Computed values

K8Li6Be6SiF30 [P3] was studied in r2SCAN+rVV10, where its formation energy equals -3.3 eV per atom.
intermetallic Pd5Cu4In [Cmmm, no. 65] was studied in r2SCAN, where its formation energy equals -0.3 eV per atom.
the yttrium copper telluride YCuTe2 [P3m1, no. 156] was studied in r2SCAN, where its formation energy equals -1.1 eV per atom.
the terbium iron carbide TbFeC2 [Amm2, no. 38] was studied in r2SCAN, where its formation energy equals -0.3 eV per atom.
Nb2CuC MAX phase was studied in r2SCAN, where its formation energy equals -0.2 eV per atom.
Na1 O1 Si1 [P-3m1, no. 164] was studied in r2SCAN, where its formation energy equals -1.5 eV per atom.
Zr(HPO3)2 (zirconium phosphite) [P-3m1, no. 164] was studied in vdW-DF3-opt2, where its formation energy equals -2.2 eV per atom.
Within PBEsol, C1 K2 Mo1 O6 [C2, no. 5] is found to have a formation energy of -1.9 eV per atom.
Within r2SCAN+rVV10, Sr4PbSn [P21/m] is found to have a formation energy of -0.7 eV per atom.
Within r2SCAN+rVV10, the rubidium tantalum oxide Rb3TaO4 [Cm, no. 8] is found to have a formation energy of -2.4 eV per atom.
Within r2SCAN, LiPtSb [Pnma] is found to have a formation energy of -0.6 eV per atom.
Within r2SCAN, YInSiO5 [C2/c] is found to have a formation energy of -3.0 eV per atom.
Within r2SCAN, intermetallic MoMn [Pm-3m, no. 221] is found to have a formation energy of 0.2 eV per atom.
the tungsten rhenium telluride WReTe2 [Pm, no. 6] was studied in r2SCAN+rVV10, where its formation energy equals 0.0 eV per atom.
InCl (indium(I) chloride) [Cmcm, no. 63] was studied in rev-vdW-DF2, where its formation energy equals -1.0 eV per atom. In the lab, InCl (cubic, P213) shows a formation enthalpy of -186 kJ/mol.
Ca3 Mg3 O12 Te2 [R3, no. 146] was studied in r2SCAN, where its formation energy equals -2.5 eV per atom.